First-principles data

binary-encounter-Bethe (BEB) theory on G0W0 levels//ωB97X-D3(BJ) run on gaseous InMe(OSiMe3), name: methyl(trimethylsiloxo)indium (remark: not checked against measurements) finished: k_ion (Maxwellian electrons, kBT = 2 eV) = 7.4e-16 m³/s, k_ion (Maxwellian electrons, kBT = 3 eV) = 5.3e-15 m³/s, k_ion (Maxwellian electrons, kBT = 5 eV) = 3.3e-14 m³/s, k_ion (Maxwellian electrons, kBT = 10 eV) = 1.6e-13 m³/s
binary-encounter-Bethe (BEB) theory on G0W0 levels//ωB97X-D3(BJ) run on gaseous Hf(MeCp)2Me(OMe), name: methoxo(methyl)bis(methylcyclopentadienyl)hafnium (remark: not checked against measurements) finished: k_ion (Maxwellian electrons, kBT = 2 eV) = 1.8e-15 m³/s, k_ion (Maxwellian electrons, kBT = 3 eV) = 1.2e-14 m³/s, k_ion (Maxwellian electrons, kBT = 5 eV) = 6.9e-14 m³/s, k_ion (Maxwellian electrons, kBT = 10 eV) = 3.3e-13 m³/s
binary-encounter-Bethe (BEB) theory on G0W0 levels//ωB97X-D3(BJ) run on gaseous Al(GeH3)Cl2, name: dichloro(germyl)aluminium (remark: not checked against measurements) finished: k_ion (Maxwellian electrons, kBT = 2 eV) = 3.1e-16 m³/s, k_ion (Maxwellian electrons, kBT = 3 eV) = 3e-15 m³/s, k_ion (Maxwellian electrons, kBT = 5 eV) = 2.1e-14 m³/s, k_ion (Maxwellian electrons, kBT = 10 eV) = 1.1e-13 m³/s
binary-encounter-Bethe (BEB) theory on G0W0 levels//ωB97X-D3(BJ) run on gaseous AsH2Ph, name: phenylarsine (remark: not checked against measurements) finished: k_ion (Maxwellian electrons, kBT = 2 eV) = 7e-16 m³/s, k_ion (Maxwellian electrons, kBT = 3 eV) = 5.1e-15 m³/s, k_ion (Maxwellian electrons, kBT = 5 eV) = 3e-14 m³/s, k_ion (Maxwellian electrons, kBT = 10 eV) = 1.4e-13 m³/s
binary-encounter-Bethe (BEB) theory on G0W0 levels//ωB97X-D3(BJ) run on gaseous WF2Cl4, name: tetrachlorodifluorotungsten (remark: not checked against measurements) finished: k_ion (Maxwellian electrons, kBT = 2 eV) = 2.6e-16 m³/s, k_ion (Maxwellian electrons, kBT = 3 eV) = 2.7e-15 m³/s, k_ion (Maxwellian electrons, kBT = 5 eV) = 2.2e-14 m³/s, k_ion (Maxwellian electrons, kBT = 10 eV) = 1.3e-13 m³/s
binary-encounter-Bethe (BEB) theory on G0W0 levels//ωB97X-D3(BJ) run on gaseous OF2, name: oxygen difluoride (remark: not checked against measurements) finished: k_ion (Maxwellian electrons, kBT = 2 eV) = 1e-17 m³/s, k_ion (Maxwellian electrons, kBT = 3 eV) = 1.6e-16 m³/s, k_ion (Maxwellian electrons, kBT = 5 eV) = 1.9e-15 m³/s, k_ion (Maxwellian electrons, kBT = 10 eV) = 1.5e-14 m³/s
binary-encounter-Bethe (BEB) theory on G0W0 levels//ωB97X-D3(BJ) run on gaseous EtCp, name: ethylcyclopentadienyl radical (remark: not checked against measurements) finished: k_ion (Maxwellian electrons, kBT = 2 eV) = 7.1e-16 m³/s, k_ion (Maxwellian electrons, kBT = 3 eV) = 4.6e-15 m³/s, k_ion (Maxwellian electrons, kBT = 5 eV) = 2.7e-14 m³/s, k_ion (Maxwellian electrons, kBT = 10 eV) = 1.3e-13 m³/s
binary-encounter-Bethe (BEB) theory on G0W0 levels//ωB97X-D3(BJ) run on gaseous ZrI2, name: zirconium diiodide (remark: not checked against measurements) finished: k_ion (Maxwellian electrons, kBT = 2 eV) = 1.4e-15 m³/s, k_ion (Maxwellian electrons, kBT = 3 eV) = 8.7e-15 m³/s, k_ion (Maxwellian electrons, kBT = 5 eV) = 4.3e-14 m³/s, k_ion (Maxwellian electrons, kBT = 10 eV) = 1.7e-13 m³/s
binary-encounter-Bethe (BEB) theory on G0W0 levels//ωB97X-D3(BJ) run on gaseous SiMeCl, name: chloro(methyl)silicon (remark: not checked against measurements) finished: k_ion (Maxwellian electrons, kBT = 2 eV) = 3.8e-16 m³/s, k_ion (Maxwellian electrons, kBT = 3 eV) = 2.8e-15 m³/s, k_ion (Maxwellian electrons, kBT = 5 eV) = 1.7e-14 m³/s, k_ion (Maxwellian electrons, kBT = 10 eV) = 8.1e-14 m³/s
binary-encounter-Bethe (BEB) theory on G0W0 levels//ωB97X-D3(BJ) run on gaseous Ge(OH)(acac), name: (acetylacetonato)(hydroxo)germanium (remark: not checked against measurements) finished: k_ion (Maxwellian electrons, kBT = 2 eV) = 5.8e-16 m³/s, k_ion (Maxwellian electrons, kBT = 3 eV) = 4.3e-15 m³/s, k_ion (Maxwellian electrons, kBT = 5 eV) = 2.7e-14 m³/s, k_ion (Maxwellian electrons, kBT = 10 eV) = 1.4e-13 m³/s
binary-encounter-Bethe (BEB) theory on G0W0 levels//ωB97X-D3(BJ) run on gaseous GeOF2, name: difluorooxogermanium (remark: not checked against measurements) finished: k_ion (Maxwellian electrons, kBT = 2 eV) = 4.6e-17 m³/s, k_ion (Maxwellian electrons, kBT = 3 eV) = 5.5e-16 m³/s, k_ion (Maxwellian electrons, kBT = 5 eV) = 4.9e-15 m³/s, k_ion (Maxwellian electrons, kBT = 10 eV) = 3.3e-14 m³/s
binary-encounter-Bethe (BEB) theory on G0W0 levels//ωB97X-D3(BJ) run on gaseous CrCl3, name: chromium trichloride (remark: not checked against measurements) finished: k_ion (Maxwellian electrons, kBT = 2 eV) = 2.1e-16 m³/s, k_ion (Maxwellian electrons, kBT = 3 eV) = 2.2e-15 m³/s, k_ion (Maxwellian electrons, kBT = 5 eV) = 1.6e-14 m³/s, k_ion (Maxwellian electrons, kBT = 10 eV) = 9e-14 m³/s
binary-encounter-Bethe (BEB) theory on G0W0 levels//ωB97X-D3(BJ) run on gaseous CH2(SiCl3)2, name: bis(trichlorosilyl)methane (remark: not checked against measurements) finished: k_ion (Maxwellian electrons, kBT = 2 eV) = 3.8e-16 m³/s, k_ion (Maxwellian electrons, kBT = 3 eV) = 4.2e-15 m³/s, k_ion (Maxwellian electrons, kBT = 5 eV) = 3.3e-14 m³/s, k_ion (Maxwellian electrons, kBT = 10 eV) = 1.9e-13 m³/s
binary-encounter-Bethe (BEB) theory on G0W0 levels//ωB97X-D3(BJ) run on gaseous CdS, name: cadmium monosulfide (remark: not checked against measurements) finished: k_ion (Maxwellian electrons, kBT = 2 eV) = 1.1e-15 m³/s, k_ion (Maxwellian electrons, kBT = 3 eV) = 6.1e-15 m³/s, k_ion (Maxwellian electrons, kBT = 5 eV) = 2.7e-14 m³/s, k_ion (Maxwellian electrons, kBT = 10 eV) = 1e-13 m³/s
binary-encounter-Bethe (BEB) theory on G0W0 levels//ωB97X-D3(BJ) run on gaseous SiCl2(NHMe2), name: dichloro(dimethylamine)silicon (remark: not checked against measurements) finished: k_ion (Maxwellian electrons, kBT = 2 eV) = 7.4e-16 m³/s, k_ion (Maxwellian electrons, kBT = 3 eV) = 5.2e-15 m³/s, k_ion (Maxwellian electrons, kBT = 5 eV) = 3e-14 m³/s, k_ion (Maxwellian electrons, kBT = 10 eV) = 1.5e-13 m³/s
binary-encounter-Bethe (BEB) theory on G0W0 levels//ωB97X-D3(BJ) run on gaseous Ir(SiH3)(CO)3, name: tricarbonyl(silyl)iridium (remark: not checked against measurements) finished: k_ion (Maxwellian electrons, kBT = 2 eV) = 7.3e-16 m³/s, k_ion (Maxwellian electrons, kBT = 3 eV) = 5.1e-15 m³/s, k_ion (Maxwellian electrons, kBT = 5 eV) = 3e-14 m³/s, k_ion (Maxwellian electrons, kBT = 10 eV) = 1.4e-13 m³/s
binary-encounter-Bethe (BEB) theory on G0W0 levels//ωB97X-D3(BJ) run on gaseous In(NMe2)2, name: bis(dimethylamido)indium (remark: not checked against measurements) finished: k_ion (Maxwellian electrons, kBT = 2 eV) = 1.3e-15 m³/s, k_ion (Maxwellian electrons, kBT = 3 eV) = 7.3e-15 m³/s, k_ion (Maxwellian electrons, kBT = 5 eV) = 3.8e-14 m³/s, k_ion (Maxwellian electrons, kBT = 10 eV) = 1.7e-13 m³/s
binary-encounter-Bethe (BEB) theory on G0W0 levels//ωB97X-D3(BJ) run on gaseous AlCl2(NMe2), name: dichloro(dimethylamido)aluminium (remark: not checked against measurements) finished: k_ion (Maxwellian electrons, kBT = 2 eV) = 3.7e-16 m³/s, k_ion (Maxwellian electrons, kBT = 3 eV) = 3.2e-15 m³/s, k_ion (Maxwellian electrons, kBT = 5 eV) = 2.3e-14 m³/s, k_ion (Maxwellian electrons, kBT = 10 eV) = 1.2e-13 m³/s
binary-encounter-Bethe (BEB) theory on G0W0 levels//ωB97X-D3(BJ) run on gaseous SiMeF2, name: difluoro(methyl)silicon (remark: not checked against measurements) finished: k_ion (Maxwellian electrons, kBT = 2 eV) = 1.3e-16 m³/s, k_ion (Maxwellian electrons, kBT = 3 eV) = 1e-15 m³/s, k_ion (Maxwellian electrons, kBT = 5 eV) = 7.4e-15 m³/s, k_ion (Maxwellian electrons, kBT = 10 eV) = 4.4e-14 m³/s
binary-encounter-Bethe (BEB) theory on Hartree-Fock orbitals with an ωB97M-V threshold run on gaseous Ti(NHtBu)(OMe)3, name: (tert-butylamido)trimethoxotitanium (remark: not checked against measurements) finished: k_ion (Maxwellian electrons, kBT = 2 eV) = 5.4e-16 m³/s, k_ion (Maxwellian electrons, kBT = 3 eV) = 4.3e-15 m³/s, k_ion (Maxwellian electrons, kBT = 5 eV) = 3e-14 m³/s, k_ion (Maxwellian electrons, kBT = 10 eV) = 1.7e-13 m³/s
binary-encounter-Bethe (BEB) theory on Hartree-Fock orbitals with an ωB97M-V threshold run on gaseous YEt2(OH), name: diethyl(hydroxo)yttrium (remark: not checked against measurements) finished: k_ion (Maxwellian electrons, kBT = 2 eV) = 8.6e-16 m³/s, k_ion (Maxwellian electrons, kBT = 3 eV) = 5.2e-15 m³/s, k_ion (Maxwellian electrons, kBT = 5 eV) = 2.8e-14 m³/s, k_ion (Maxwellian electrons, kBT = 10 eV) = 1.3e-13 m³/s
binary-encounter-Bethe (BEB) theory on G0W0 levels//ωB97X-D3(BJ) run on gaseous Zr(vinyl)(OMe)3, name: trimethoxo(vinyl)zirconium (remark: not checked against measurements) finished: k_ion (Maxwellian electrons, kBT = 2 eV) = 7.1e-16 m³/s, k_ion (Maxwellian electrons, kBT = 3 eV) = 5.5e-15 m³/s, k_ion (Maxwellian electrons, kBT = 5 eV) = 3.4e-14 m³/s, k_ion (Maxwellian electrons, kBT = 10 eV) = 1.7e-13 m³/s
binary-encounter-Bethe (BEB) theory on G0W0 levels//ωB97X-D3(BJ) run on gaseous [TaF5]2, name: tantalum pentafluoride dimer (remark: not checked against measurements) finished: k_ion (Maxwellian electrons, kBT = 2 eV) = 3e-17 m³/s, k_ion (Maxwellian electrons, kBT = 3 eV) = 6.2e-16 m³/s, k_ion (Maxwellian electrons, kBT = 5 eV) = 8.1e-15 m³/s, k_ion (Maxwellian electrons, kBT = 10 eV) = 7e-14 m³/s
binary-encounter-Bethe (BEB) theory on G0W0 levels//ωB97X-D3(BJ) run on gaseous SH(NMe2), name: (dimethylamido)hydridosulfur (remark: not checked against measurements) finished: k_ion (Maxwellian electrons, kBT = 2 eV) = 4e-16 m³/s, k_ion (Maxwellian electrons, kBT = 3 eV) = 3e-15 m³/s, k_ion (Maxwellian electrons, kBT = 5 eV) = 1.8e-14 m³/s, k_ion (Maxwellian electrons, kBT = 10 eV) = 9e-14 m³/s